| Crystal | Case | Method | Remark | Result |
|---|---|---|---|---|
| 4H-silicon carbide | complex of a beryllium-for-silicon substitution and a scandium-for-silicon substitution, 4H polytype, charge 0, spin 1/2, on the quasi-cubic site of Si and the quasi-cubic site of Si, about C1 symmetry, nucleus: Sc with 5 C at 2.12 to 2.91 Å, part of the defect, 3.79 Å from the atom with the most spin | PBEsol on HSE06 geometries | not checked against measurements; the sign means little, as η is near 1 | C<sub>Q</sub>(⁴⁵Sc) -6.43 MHz |
| monoclinic hafnium oxide | complex of a sulfur-for-oxygen substitution and a scandium-for-hafnium substitution, charge 0, spin 1/2, on the O site with 3 Hf at a mean 2.08 Å, about C1 symmetry, nucleus: Sc with 6 O at 2.06 to 2.39 Å and 1 S at 2.41 Å, part of the defect, 2.41 Å from the atom with the most spin | HSE06 hybrid DFT | not checked against measurements; this charge is never the stable one | C<sub>Q</sub>(⁴⁵Sc) 19.7 MHz; η<sub>Q</sub> 0.28 |